First-principles data

When the (100) facet of iridium palladium silicide Ir₂PdSi₂ (P4/mbm, #127) (thickness t = 17.5 Å) is calculated with r2SCAN, the work function is 5.05 eV. We ran PBEsol on the (010) facet of intermetallic RuNiCu (Imm2, #44) (thickness t = 3.6 Å) and found that its work function is 5.10 eV.